{"formula": "ScGaIn4N6", "sg": "Cm, No. 8", "xc": "GFN1-xTB (tight binding)", "bulk elastic modulus [GPa]": 79}
{"formula": "NbCo2", "sg": "P6422", "case": "at 4.5 GPa", "xc": "DFT-PBE", "density of states within about 0.2 eV of the Fermi energy [states/eV per atom]": 1.220, "spin polarization around the Fermi energy [%]": -34.38, "highest spin moment of any atom [μ_B]": 0.223}